[DFT (r2SCAN)] Sc11Co4Al9 [Cmmm]: 3d-projected electron count per Sc site in the occupied bands = 1.9, mean energy of the filled scandium 3d states measured from the Fermi level = -1.68 eV, 3d-projected electron count per Co site in the occupied bands = 7.9, mean energy of the filled cobalt 3d states measured from the Fermi level = -1.70 eV, 3p-projected electron count per Al site in the occupied bands = 2.5, mean energy of the filled aluminum 3p states measured from the Fermi level = -2.40 eV